Computed values

rutile TiO2 with 3 B substituting for Ti and 1 B interstitial per 12 formula units, lowest-energy config. found, stress = 0, SG P1, ideal rutile axes, a ≤ b by PBEsol on r²SCAN+rVV10 geometries (remark: not checked against measurements; the rutile cell is partly reconstructed; the rutile cell can't hold a distortion that may lower it) -> average a-axis dynamical effective charge of titanium 5.60 e, bb component of the Born effective charge tensor averaged over Ti sites 5.42 e, mean Z*cc(Ti) 6.21 e, average a-axis dynamical effective charge of boron 3.02 e, bb component of the Born effective charge tensor averaged over B sites 1.74 e, mean Z*cc(B) 3.96 e
a (001) superlattice of anatase TiO2 and ZrO2, 5 and 1 cation planes in turn, stress-free, space group C2, the ideal anatase cell's axes a ≤ b by PBEsol on r²SCAN+rVV10 geometries (remark: not checked against measurements) -> average a-axis dynamical effective charge of titanium 6.55 e, bb component of the Born effective charge tensor averaged over Ti sites 6.55 e, mean Z*cc(Ti) 5.44 e, average a-axis dynamical effective charge of zirconium 5.29 e, bb component of the Born effective charge tensor averaged over Zr sites 5.29 e, mean Z*cc(Zr) 6.05 e
rutile-structured TiO2 with Ti-site co-substitution of 1 Gd and 1 Ta per 16-f.u. supercell, lowest-energy arrangement identified, zero stress, space group Cm (No. 8), axes of the ideal rutile cell with a ≤ b by PBEsol on r²SCAN+rVV10 geometries (remark: not checked against measurements; the rutile cell can't hold a distortion that may lower it) -> average a-axis dynamical effective charge of titanium 6.12 e, bb component of the Born effective charge tensor averaged over Ti sites 6.12 e, mean Z*cc(Ti) 7.29 e, average a-axis dynamical effective charge of gadolinium 4.39 e, bb component of the Born effective charge tensor averaged over Gd sites 4.39 e, mean Z*cc(Gd) 4.99 e